Simulation summary

compound, method, remark, valence-band offset (film minus the substrate) [eV], conduction-band offset (film minus the substrate) [eV]
monoclinic HZO(001) [ferroelectric hafnia (100)] on a cubic xenon(111) substrate, r²SCAN+rVV10 with HSE06 band edges, -, -0.644, -1.89
rock-salt lithium fluoride (100) on a rhombohedral cesium oxide (0001) substrate, r²SCAN+rVV10 with HSE06 band edges, -, -7.37, 2.21
"cubic sodium bromide (110) on a cubic indium arsenide (110) substrate, fit 3", r²SCAN+rVV10 with HSE06 band edges, -, -2.74, 2.30
cubic calcium sulfide (100) on a cubic barium stannate (100) substrate, r²SCAN+rVV10 with HSE06 band edges, -, 1.60, 2.41
trigonal titanium disulfide (0001) on a cubic barium fluoride (111) substrate, r²SCAN+rVV10 with HSE06 band edges, -, 2.93, -5.30
rock-salt lithium fluoride (100) on a perovskite calcium stannate (010) substrate, r²SCAN+rVV10 with HSE06 band edges, -, -2.95, 4.69
cubic sodium chloride (100) on a tetragonal barium tungstate (001) substrate, r²SCAN+rVV10 with HSE06 band edges, -, 0.179, 0.649
"cubic calcium oxide (100) on a cubic germanium(110) substrate, fit 2", r²SCAN+rVV10 with HSE06 band edges, -, -2.56, 2.08
orthorhombic thallium iodide (010) on an indium monoselenide (0001) (P-6m2) substrate, r²SCAN+rVV10 with HSE06 band edges, -, 0.225, 1.37
"cubic lithium antimonide (110) on a tetragonal Ca4Sb2O(001) substrate, fit 2", r²SCAN+rVV10 with HSE06 band edges, -, 0.429, 0.0926
cubic potassium magnesium fluoride (100) on a tetragonal AlInP2(001) [zincblende (100)] substrate, r²SCAN+rVV10 with HSE06 band edges, -, -4.14, 3.47
"Fm-3m NaCl(100) on R-3m RbPrSe2(10-11), fit 2", r²SCAN+rVV10 with HSE06 band edges, 4f levels left out, -2.67, 1.50